Computed values

| formula | symmetry | system | method | result |
|---|---|---|---|---|
| BaFeP | P4/nmm | - | PBEsol | density of states within about 0.2 eV of the Fermi energy 0.809 states/eV per atom; Voigt–Reuss–Hill shear modulus 18.24 GPa; E_VRH 47.09 GPa; elastic stiffness c11 125.5 GPa; elastic stiffness c12 20.19 GPa; elastic stiffness c13 15.08 GPa |
| CdGePAs | Cc | (010) surface, 12.4 Å film | SevenNet-0 (machine-learned potential) | surface energy σ 0.5 J m-2 |
| C7Hf4Nb2Ti | Imm2 | Ta_{Nb} defect (site 1 of 2), 1 in 4 | PBEsol | density of states within about 0.4 eV of the Fermi energy 0.249 states/eV per atom |
| Co9Nb2Ta | R-3m | (0001) surface plane, 12.3 Å film | PBEsol | magnetization M 0.5 Bohr magnetons per atom |
| Pb5SSe3Te | Cm | - | PET-OMAD-S (machine-learned potential) | V/N 29 Å^3/atom |
| F3SeSr3 | R-3 | neutral V_{F} defect, 28-atom cell | PBEsol | total magnetization of the cell 1 μ_B; highest spin moment of any atom 0.021 μ_B |
| bismuth oxysulfide | Pnnm | (1 0 0) surface plane, 5.7 Å film | PET-OMat-S (machine-learned potential) | surface energy σ 0.4 J m-2 |
| InIrRhZn | P-43m | - | PBEsol | ΔE_f -0.3 eV atom⁻¹ |